{"compound": "a-ZrO2", "system": "reaction Zr-O + H2S → Zr-SH + H-O of one molecule with one Zr-O bond, one bond chosen as representative, 2.13 Å long, coordination 7 O at the attacked Zr and 3 Zr at the leaving O, angles to the bond at that O 123° and 127°", "method": "r2SCAN+rVV10", "remark": "a learned potential made the glass; other bonds change too; the molecule splits at another bond first; the attacked bond doesn't fully break", "zero-point energy correction to the reaction energy (relative to the free gas and the empty glass) [eV]": 0.17}
{"compound": "GaN(0001):Cl (3 Cl per 4 top Ga)", "system": "ligand transfer Cl* + HCOOH → HCOO* + HCl, which hands HCOO to a top Ga atom (originally bonded to 3 N and 2 Cl), surface unit cell of 1.05 nm²", "method": "r2SCAN+rVV10", "remark": "other bonds change too; the polar slab has an unscreened field; the product has a lower form", "ΔZPE of reaction (separated reactants → separated products) [eV]": -0.13}